First-principles data

Crystal & Case & Method & Remark & Result \\
\hline
heavily antimony-doped 3C-SiC (F-43m) with 1.56% carbon-site substitution (7.6×10²⁰ cm⁻³) & periodic neutral impurities, r2SCAN lattice of the undoped host, spin-orbit coupling neglected & TASK on r2SCAN geometries & not checked against measurements; the valence band edge is ill-defined & change in energy with doping of the lowest level arising from valence band edge splitting -0.194 eV; spectral weight w of the lowest-lying state split from the VB edge 58 %; energy of the second-lowest VBM-derived level in the doped crystal relative to the undoped VBM 0.369 eV; SW of the 2nd-lowest VBM sublevel 39 % \\
heavily aluminum-doped 3C-SiC (F-43m) with 1.56% carbon-site substitution (7.6×10²⁰ cm⁻³) & periodic neutral impurities, r2SCAN lattice of the undoped host, spin-orbit coupling neglected & TASK on r2SCAN geometries & not checked against measurements & dopant-induced shift ΔE of the lowest-lying sublevel of the majority-spin valence-band edge -0.123 eV; spectral weight (SW) of the lowest-energy majority-spin level arising from VBM splitting 85 %; doping-induced energy shift of the second-lowest VBM sublevel, majority spin 1.254 eV; spectral weight of the second-lowest majority-spin level derived from the valence-band edge 12 % \\
As-substituted 4H-SiC (P63mc, 2.78% of C atoms replaced, dopant density 1.3×10²¹ cm⁻³) & uncharged dopants in a regular array, each on a hexagonal site next to 4 silicon atoms, r2SCAN lattice as before doping, 3m symmetry at the dopant, SOC ignored & HSE06 on r2SCAN geometries & not checked against measurements; another form is close in energy, and other methods may prefer it & change in energy with doping of the lowest level arising from valence band edge splitting -0.437 eV; spectral weight w of the lowest-lying state split from the VB edge 14 %; energy of the second-lowest VBM-derived level in the doped crystal relative to the undoped VBM 0.114 eV; SW of the 2nd-lowest VBM sublevel 82 % \\
heavily nitrogen-doped 3C-SiC (F-43m) with 0.926% silicon-site substitution (4.5×10²⁰ cm⁻³) & periodically repeated neutral impurity with 3m point symmetry, at the pure host's r2SCAN lattice constants, SOC not included & LAK on r2SCAN geometries & not checked against measurements & doping-induced valence-band-edge shift ΔE_v for the lowest split component (minority spin) -0.127 eV; spectral weight of the lowest-energy component of the split valence band maximum in the minority-spin channel 21 %; change in energy with doping of the next-to-lowest level split from the top of the valence band, for minority spin -0.001 eV; spectral weight of the second-lowest-energy component of the split valence band maximum in the minority-spin channel 66 %; shift on doping of the third-lowest level into which the valence band edge splits (minority spin) 0.493 eV; spectral weight of the third-lowest level into which the valence band edge splits (minority spin) 11 % \\
Ia-3 phase of In2O3 in which tantalum substitutes for 6.25% of the indium atoms (1.9×10²¹ dopants per cm³) & periodically repeated neutral dopants, site with 6 O neighbors and point symmetry 2, r2SCAN lattice constants of the pristine host, no SOC & DFT-r2SCAN & not checked against measurements; another form is close in energy, and other methods may prefer it; its carriers just fill a band of the ordered array, and might be free in a random alloy & change in energy with doping of the lowest level arising from valence band edge splitting -0.218 eV; spectral weight w of the lowest-lying state split from the VB edge 51 %; energy of the second-lowest VBM-derived level in the doped crystal relative to the undoped VBM -0.101 eV; SW of the 2nd-lowest VBM sublevel 28 % \\
In-doped SiGe (F-43m, 7.3×10²⁰ cm⁻³, 3.12% of Ge sites substituted) & ordered alloy supercell, periodic charge-neutral doping, pristine r2SCAN lattice constants, SOC not included & TASK on r2SCAN geometries & not checked against measurements & change in energy with doping of the lowest level arising from valence band edge splitting -0.913 eV; spectral weight w of the lowest-lying state split from the VB edge 8 %; energy of the second-lowest VBM-derived level in the doped crystal relative to the undoped VBM 0.175 eV; SW of the 2nd-lowest VBM sublevel 91 % \\
In2O3 (Ia-3) with Nb on 6.25% of the In sites (1.9×10²¹ cm⁻³) & periodic array of neutral dopants, site beside 6 O, at the undoped r2SCAN lattice, site symmetry 2, no spin-orbit coupling & TASK on r2SCAN geometries & not checked against measurements; another form is close in energy, and other methods may prefer it & doping-induced valence-band-edge shift ΔE_v for the lowest split component (minority spin) -0.143 eV; spectral weight of the lowest-energy component of the split valence band maximum in the minority-spin channel 23 %; change in energy with doping of the next-to-lowest level split from the top of the valence band, for minority spin -0.093 eV; spectral weight of the second-lowest-energy component of the split valence band maximum in the minority-spin channel 59 % \\
Te-doped 3C-SiC (F-43m) with 3.7% of the C sites substituted (1.8×10²¹ cm⁻³) & periodic neutral impurities, r2SCAN lattice of the undoped host, spin-orbit coupling neglected & LAK on r2SCAN geometries & not checked against measurements; its carriers just fill a band of the ordered array, and might be free in a random alloy & change in energy with doping of the lowest level arising from valence band edge splitting -0.453 eV; spectral weight w of the lowest-lying state split from the VB edge 29 %; energy of the second-lowest VBM-derived level in the doped crystal relative to the undoped VBM 0.224 eV; SW of the 2nd-lowest VBM sublevel 68 % \\
β-Ga2O3:S (C2/m) with [S] = 3.2×10²¹ cm⁻³ (5.56% of the O sites) & periodic array of neutral dopants, site beside 3 Ga (1 of them tetrahedral), at the undoped r2SCAN lattice, no spin-orbit coupling & HSE06 on r2SCAN geometries & not checked against measurements; the valence band edge is ill-defined & change in energy with doping of the lowest level arising from valence band edge splitting -0.234 eV; spectral weight w of the lowest-lying state split from the VB edge 55 %; energy of the second-lowest VBM-derived level in the doped crystal relative to the undoped VBM 0.873 eV; SW of the 2nd-lowest VBM sublevel 30 % \\
Al-doped 3C-SiC (F-43m) with 3.12% of the C sites substituted (1.5×10²¹ cm⁻³) & periodic neutral impurities, r2SCAN lattice of the undoped host, spin-orbit coupling neglected & HSE06 on r2SCAN geometries & not checked against measurements; the valence band edge is ill-defined & dopant-induced shift ΔE of the lowest-lying sublevel of the majority-spin valence-band edge -0.306 eV; spectral weight (SW) of the lowest-energy majority-spin level arising from VBM splitting 74 %; doping-induced energy shift of the second-lowest VBM sublevel, majority spin 1.223 eV; spectral weight of the second-lowest majority-spin level derived from the valence-band edge 22 % \\
Al-substituted 4H-SiC (P63mc, 6.25% of C atoms replaced, dopant density 3.0×10²¹ cm⁻³) & uncharged dopants in a regular array, each on a hexagonal site next to 4 silicon atoms, r2SCAN lattice as before doping, 3m symmetry at the dopant, SOC ignored & TASK on r2SCAN geometries & not checked against measurements; another form is close in energy, and other methods may prefer it & dopant-induced shift ΔE of the lowest-lying sublevel of the majority-spin valence-band edge -0.282 eV; spectral weight (SW) of the lowest-energy majority-spin level arising from VBM splitting 70 %; doping-induced energy shift of the second-lowest VBM sublevel, majority spin 2.572 eV; spectral weight of the second-lowest majority-spin level derived from the valence-band edge 14 % \\
heavily zirconium-doped ZnO (P63mc, 6.25% of the zinc replaced, 2.6×10²¹ dopant atoms/cm³) & periodic neutral impurities, r2SCAN lattice of the undoped host, spin-orbit coupling neglected & HSE06 on r2SCAN geometries & not checked against measurements & change in energy with doping of the lowest level arising from valence band edge splitting -0.635 eV; spectral weight w of the lowest-lying state split from the VB edge 9 %; energy of the second-lowest VBM-derived level in the doped crystal relative to the undoped VBM 0.007 eV; SW of the 2nd-lowest VBM sublevel 68 % \\
Nb-substituted In2O3 (Ia-3, 3.12% of In atoms replaced, dopant density 9.5×10²⁰ cm⁻³) & periodically repeated neutral dopants, site with 6 O neighbors and point symmetry 2, r2SCAN lattice constants of the pristine host, no SOC & TASK on r2SCAN geometries & not checked against measurements; another form is close in energy, and other methods may prefer it; its carriers are neither clearly free nor bound & change in energy with doping of the lowest level arising from valence band edge splitting -0.297 eV; spectral weight w of the lowest-lying state split from the VB edge 7 %; energy of the second-lowest VBM-derived level in the doped crystal relative to the undoped VBM -0.061 eV; SW of the 2nd-lowest VBM sublevel 82 % \\
In2O3 (Ia-3) with Si on 3.12% of the In sites (9.5×10²⁰ cm⁻³) & periodic array of neutral dopants, site beside 6 O, at the undoped r2SCAN lattice, site symmetry -3, no spin-orbit coupling & LAK on r2SCAN geometries & not checked against measurements; another form is close in energy, and other methods may prefer it & change in energy with doping of the lowest level arising from valence band edge splitting -0.268 eV; spectral weight w of the lowest-lying state split from the VB edge 8 %; energy of the second-lowest VBM-derived level in the doped crystal relative to the undoped VBM 0.035 eV; SW of the 2nd-lowest VBM sublevel 81 % \\
hexagonal GaN (P63mc) in which Te substitutes for 1.39% of the N (dopant concentration 6.1×10²⁰ cm⁻³) & periodic neutral impurities, r2SCAN lattice of the undoped host, spin-orbit coupling neglected & DFT-r2SCAN & not checked against measurements & change in energy with doping of the lowest level arising from valence band edge splitting -0.161 eV; spectral weight w of the lowest-lying state split from the VB edge 12 %; energy of the second-lowest VBM-derived level in the doped crystal relative to the undoped VBM 0.059 eV; SW of the 2nd-lowest VBM sublevel 82 % \\
Ga-doped 3C-SiC (F-43m) with 6.25% of the C sites substituted (3.0×10²¹ cm⁻³) & periodic neutral impurities, r2SCAN lattice of the undoped host, spin-orbit coupling neglected & DFT-r2SCAN & not checked against measurements; its carriers are neither clearly free nor bound; the valence band edge is ill-defined & change in energy with doping of the lowest level arising from valence band edge splitting -0.544 eV; spectral weight w of the lowest-lying state split from the VB edge 59 %; energy of the second-lowest VBM-derived level in the doped crystal relative to the undoped VBM 1.371 eV; SW of the 2nd-lowest VBM sublevel 35 % \\
As-doped 3C-SiC (F-43m) with 3.12% of the C sites substituted (1.5×10²¹ cm⁻³) & periodic neutral impurities, r2SCAN lattice of the undoped host, spin-orbit coupling neglected & HSE06 on r2SCAN geometries & not checked against measurements & change in energy with doping of the lowest level arising from valence band edge splitting -0.809 eV; spectral weight w of the lowest-lying state split from the VB edge 8 %; energy of the second-lowest VBM-derived level in the doped crystal relative to the undoped VBM 0.061 eV; SW of the 2nd-lowest VBM sublevel 90 % \\
3C-SiC (F-43m) with Sn on 0.926% of the C sites (4.5×10²⁰ cm⁻³) & periodic array of neutral dopants, at the undoped r2SCAN lattice, no spin-orbit coupling & TASK on r2SCAN geometries & not checked against measurements & change in energy with doping of the lowest level arising from valence band edge splitting -0.084 eV; spectral weight w of the lowest-lying state split from the VB edge 85 %; energy of the second-lowest VBM-derived level in the doped crystal relative to the undoped VBM 0.816 eV; SW of the 2nd-lowest VBM sublevel 12 % \\
Sn-doped 3C-SiC (F-43m) with 6.25% of the C sites substituted (3.0×10²¹ cm⁻³) & periodic neutral impurities, r2SCAN lattice of the undoped host, spin-orbit coupling neglected & DFT-r2SCAN & not checked against measurements; the doped cell is a semimetal; the valence band edge is ill-defined & change in energy with doping of the lowest level arising from valence band edge splitting -0.628 eV; spectral weight w of the lowest-lying state split from the VB edge 57 %; energy of the second-lowest VBM-derived level in the doped crystal relative to the undoped VBM 1.197 eV; SW of the 2nd-lowest VBM sublevel 36 % \\
In-substituted 4H-SiC (P63mc, 2.08% of C atoms replaced, dopant density 1.0×10²¹ cm⁻³) & uncharged dopants in a regular array, each on a hexagonal site next to 4 silicon atoms, r2SCAN lattice as before doping, 3m symmetry at the dopant, SOC ignored & TASK on r2SCAN geometries & not checked against measurements; another form is close in energy, and other methods may prefer it & dopant-induced shift ΔE of the lowest-lying sublevel of the majority-spin valence-band edge -0.190 eV; spectral weight (SW) of the lowest-energy majority-spin level arising from VBM splitting 78 %; doping-induced energy shift of the second-lowest VBM sublevel, majority spin 1.363 eV; spectral weight of the second-lowest majority-spin level derived from the valence-band edge 15 % \\
In-doped SiGe (F-43m, 7.3×10²⁰ cm⁻³, 3.12% of Si sites substituted) & ordered alloy supercell, periodic charge-neutral doping, pristine r2SCAN lattice constants, SOC not included & HSE06 on r2SCAN geometries & not checked against measurements & change in energy with doping of the lowest level arising from valence band edge splitting -0.794 eV; spectral weight w of the lowest-lying state split from the VB edge 10 %; energy of the second-lowest VBM-derived level in the doped crystal relative to the undoped VBM 0.189 eV; SW of the 2nd-lowest VBM sublevel 89 % \\
R3m InGaZnO4 with 25% of the Zn atoms replaced by Sb (3.1×10²¹ cm⁻³) & host crystal with unmixed Ga and Zn layers at its undoped r2SCAN lattice constants, regularly spaced neutral dopants on sites with mirror symmetry only, without spin-orbit effects & DFT-r2SCAN & not checked against measurements; its carriers are neither clearly free nor bound; the valence band edge is ill-defined & change in energy with doping of the lowest level arising from valence band edge splitting -0.980 eV; spectral weight w of the lowest-lying state split from the VB edge 7 %; energy of the second-lowest VBM-derived level in the doped crystal relative to the undoped VBM -0.769 eV; SW of the 2nd-lowest VBM sublevel 12 %; shift on doping of the third-lowest level into which the valence band edge splits -0.430 eV; spectral weight of the third-lowest level into which the valence band edge splits 43 % \\
β-Ga2O3:Si (C2/m) with [Si] = 1.6×10²¹ cm⁻³ (4.17% of the Ga sites) & neutral impurity under periodic boundary conditions, site surrounded by 4 O, site-symmetry group m (C_s), cell held at the undoped r2SCAN lattice, without spin-orbit coupling & HSE06 on r2SCAN geometries & not checked against measurements & change in energy with doping of the lowest level arising from valence band edge splitting -0.075 eV; spectral weight w of the lowest-lying state split from the VB edge 35 %; energy of the second-lowest VBM-derived level in the doped crystal relative to the undoped VBM -0.009 eV; SW of the 2nd-lowest VBM sublevel 53 % \\
Ia-3 phase of In2O3 in which aluminum substitutes for 6.25% of the indium atoms (1.9×10²¹ dopants per cm³) & periodically repeated neutral dopants, site with 6 O neighbors and point symmetry -3, r2SCAN lattice constants of the pristine host, no SOC & LAK on r2SCAN geometries & not checked against measurements; another form is close in energy, and other methods may prefer it & change in energy with doping of the lowest level arising from valence band edge splitting -0.254 eV; spectral weight w of the lowest-lying state split from the VB edge 7 %; energy of the second-lowest VBM-derived level in the doped crystal relative to the undoped VBM -0.046 eV; SW of the 2nd-lowest VBM sublevel 10 %; shift on doping of the third-lowest level into which the valence band edge splits 0.084 eV; spectral weight of the third-lowest level into which the valence band edge splits 71 % \\
R3m InGaZnO4 with 25% of the Zn atoms replaced by La (3.1×10²¹ cm⁻³) & layered Ga/Zn ordering, periodically repeated neutral impurities, r2SCAN lattice of the pure host crystal, spin-orbit coupling not included & DFT-r2SCAN & not checked against measurements; the valence band edge is ill-defined & change in energy with doping of the lowest level arising from valence band edge splitting -1.014 eV; spectral weight w of the lowest-lying state split from the VB edge 9 %; energy of the second-lowest VBM-derived level in the doped crystal relative to the undoped VBM -0.876 eV; SW of the 2nd-lowest VBM sublevel 17 %; shift on doping of the third-lowest level into which the valence band edge splits -0.496 eV; spectral weight of the third-lowest level into which the valence band edge splits 38 % \\
2H-WS2 (P63/mmc) containing 2.3×10²¹ cm⁻³ substitutional P_S defects (6.25% of S sites) & layered bulk crystal, periodic neutral dopants, pristine r2SCAN+rVV10 cell, no SOC & HSE06 on r2SCAN+rVV10 geometries & not checked against measurements & change in energy with doping of the lowest level arising from valence band edge splitting -0.874 eV; spectral weight w of the lowest-lying state split from the VB edge 13 %; energy of the second-lowest VBM-derived level in the doped crystal relative to the undoped VBM 0.379 eV; SW of the 2nd-lowest VBM sublevel 87 % \\
Ia-3 phase of In2O3 in which yttrium substitutes for 6.25% of the indium atoms (1.9×10²¹ dopants per cm³) & periodically repeated neutral dopants, site with 6 O neighbors and point symmetry 2, r2SCAN lattice constants of the pristine host, no SOC & HSE06 on r2SCAN geometries & not checked against measurements; another form is close in energy, and other methods may prefer it & change in energy with doping of the lowest level arising from valence band edge splitting -0.111 eV; spectral weight w of the lowest-lying state split from the VB edge 14 %; energy of the second-lowest VBM-derived level in the doped crystal relative to the undoped VBM -0.013 eV; SW of the 2nd-lowest VBM sublevel 78 % \\
B-doped 3C-SiC (F-43m) with 3.7% of the C sites substituted (1.8×10²¹ cm⁻³) & periodic neutral impurities, r2SCAN lattice of the undoped host, spin-orbit coupling neglected & DFT-r2SCAN & not checked against measurements; its carriers are neither clearly free nor bound; the valence band edge is ill-defined & doping-induced valence-band-edge shift ΔE_v for the lowest split component (minority spin) -0.298 eV; spectral weight of the lowest-energy component of the split valence band maximum in the minority-spin channel 44 %; change in energy with doping of the next-to-lowest level split from the top of the valence band, for minority spin 0.500 eV; spectral weight of the second-lowest-energy component of the split valence band maximum in the minority-spin channel 55 % \\
β-Ga2O3:I (C2/m) with [I] = 1.6×10²¹ cm⁻³ (2.78% of the O sites) & periodic array of neutral dopants, site beside 3 Ga (1 of them tetrahedral), at the undoped r2SCAN lattice, no spin-orbit coupling & TASK on r2SCAN geometries & not checked against measurements; forms that distort the whole host were lower; the valence band edge is ill-defined & change in energy with doping of the lowest level arising from valence band edge splitting -0.157 eV; spectral weight w of the lowest-lying state split from the VB edge 53 %; energy of the second-lowest VBM-derived level in the doped crystal relative to the undoped VBM -0.047 eV; SW of the 2nd-lowest VBM sublevel 14 %; shift on doping of the third-lowest level into which the valence band edge splits 0.869 eV; spectral weight of the third-lowest level into which the valence band edge splits 17 % \\
B-substituted 4H-SiC (P63mc, 2.08% of C atoms replaced, dopant density 1.0×10²¹ cm⁻³) & neutral impurity under periodic boundary conditions, cubic-like (k) site surrounded by 4 Si, site-symmetry group 3m, cell held at the undoped r2SCAN lattice, without spin-orbit coupling & LAK on r2SCAN geometries & not checked against measurements; another form is close in energy, and other methods may prefer it & doping-induced valence-band-edge shift ΔE_v for the lowest split component (minority spin) -0.346 eV; spectral weight of the lowest-energy component of the split valence band maximum in the minority-spin channel 23 %; change in energy with doping of the next-to-lowest level split from the top of the valence band, for minority spin 0.237 eV; spectral weight of the second-lowest-energy component of the split valence band maximum in the minority-spin channel 74 % \\
Al-substituted In2O3 (Ia-3, 3.12% of In atoms replaced, dopant density 9.5×10²⁰ cm⁻³) & periodically repeated neutral dopants, site with 6 O neighbors and point symmetry -3, r2SCAN lattice constants of the pristine host, no SOC & TASK on r2SCAN geometries & not checked against measurements; another form is close in energy, and other methods may prefer it & change in energy with doping of the lowest level arising from valence band edge splitting -0.243 eV; spectral weight w of the lowest-lying state split from the VB edge 7 %; energy of the second-lowest VBM-derived level in the doped crystal relative to the undoped VBM 0.035 eV; SW of the 2nd-lowest VBM sublevel 88 % \\
4H-SiC (P63mc) with Al on 2.08% of the C sites (1.0×10²¹ cm⁻³) & periodic array of neutral dopants, site beside 4 Si (hexagonal), at the undoped r2SCAN lattice, site symmetry 3m, no spin-orbit coupling & TASK on r2SCAN geometries & not checked against measurements; another form is close in energy, and other methods may prefer it; the valence band edge is ill-defined & dopant-induced shift ΔE of the lowest-lying sublevel of the majority-spin valence-band edge -0.208 eV; spectral weight (SW) of the lowest-energy majority-spin level arising from VBM splitting 72 %; doping-induced energy shift of the second-lowest VBM sublevel, majority spin 1.012 eV; spectral weight of the second-lowest majority-spin level derived from the valence-band edge 22 % \\